compound	symmetry	system	method	remark	maximum zone-center phonon frequency (no LO-TO splitting) [cm⁻¹]
ordered EuFe$_{2}$As$_{0.5}$P$_{1.5}$	No. 38	on the lattice of Eu2Pd4AsP3	PET-OMat-S (machine-learned potential)	without LO-TO splitting	314